crystal & space group & case & theory & unit-cell edge length a [angstrom] & unit cell dimension b [angstrom] & cell parameter along the c axis [angstrom] & mean dopant-site bond length (CN = 12) [angstrom] & volume change per atom [%] \\
\hline
orthorhombic Ag$_3$Pd$_{13}$ & Amm2 & substitutional gold impurity at the palladium site (site 5 of 7), 1 of 26 replaced & r2SCAN & 7.860 & 7.971 & 7.871 & 2.807 & 0.532 \\